{"compound": "Ru2FeNi", "space_group": "C2/m, monoclinic", "method": "MACE-MPA-0 (machine-learned potential)", "enthalpy of formation [eV atom⁻¹]": 0.14}